At the PBE+D3 level, monoclinic ordered Mg₀.₅Zn₀.₅Br₂ (P2/m) shows an electron effective mass of 0.35 m_0.